| formula | case | method | remark | result |
|---|---|---|---|---|
| In$_{2}$O$_{3}$ in the amorphous state | O atom (of a hydroxyl; neighbours In at 2.22 Å (which has 4 O), In at 2.28 Å (5 O), In at 2.47 Å (6 O); H at 0.980 Å; 0.98 Å from the defect) at an O vacancy holding two H (charge +2; as one H on metal and a hydroxyl; the missing O was bonded to 4 In; nearest metals In at 2.0 Å, In at 2.1 Å, In at 2.7 Å, In at 2.8 Å and In at 3.8 Å) | LAK ΔSCF on r2SCAN geometries | a learned potential made the glass; without the cell's charged background, about 0.2 eV higher per unit of positive charge | oxygen 1s core-level binding energy minus its mean value in the film without defects 1.93 eV |
| In-Ga-Zn oxide (amorphous, 4:2:3 metal atomic ratio) | O atom (neighbours Zn at 1.94 Å (which has 5 O), In at 2.08 Å (6 O), In at 2.13 Å (4 O); 2.72 Å from the defect) at an O vacancy holding one H (charge -1; as H on metal; the missing O was bonded to 2 In and 2 Zn; nearest metals In at 2.1 Å, Zn at 2.2 Å, Zn at 2.3 Å, In at 2.4 Å and In at 2.8 Å) | LAK ΔSCF on r2SCAN geometries | not checked against measurements; a learned potential made the glass; it may ionize in a larger cell; metals trap two of the electrons, and in HSE06 such forms are almost never as stable as charge +1; without the cell's charged background, about 0.2 eV higher per unit of positive charge | oxygen 1s core-level binding energy minus its mean value in the film without defects -1.21 eV |
| amorphous InGaZnO$_{4}$ quenched at 270 K/ps | O atom (neighbours Ga at 1.84 Å (which has 4 O), Zn at 1.99 Å (4 O), Zn at 2.04 Å (4 O); 1.84 Å from the defect) at an O vacancy holding one H (charge +1; as H on metal; the missing O was bonded to 1 In and 2 Zn; nearest metals Zn at 1.8 Å, In at 2.2 Å, Zn at 2.3 Å, In at 2.8 Å and Ga at 3.1 Å) | HSE06 ΔSCF on r2SCAN geometries | not checked against measurements; a learned potential made the glass; includes a lasting rearrangement of the glass; without the cell's charged background, about 0.2 eV higher per unit of positive charge | oxygen 1s core-level binding energy minus its mean value in the film without defects 0.01 eV |
| Mo(110)/a-Al$_{2}$O$_{3}$/Mo(110) stack with 6.2 extra O atoms per nm² | O atom (bonded to 1 Al at 1.87 Å and 3 Mo at 2.06 to 2.29 Å; 2.9 Å from the defect's centre; 1.4 Å outside the electrode's outer plane) at interstitial H (1.1 Å outside the electrode's outer plane) in a stack | PBEsol ΔSCF on r2SCAN geometries | atoms' shifts narrowly missed their lab check; one small model of the interface; the stack has a lower, rebuilt form | O 1s core-level shift relative to the same atom in the defect-free structure -0.06 eV; O 1s ΔBE, initial-state part (with defect minus without, same atom) -0.07 eV; final-state term of ΔE$_{B}$(O 1s) relative to the same atom in the defect-free model 0.01 eV |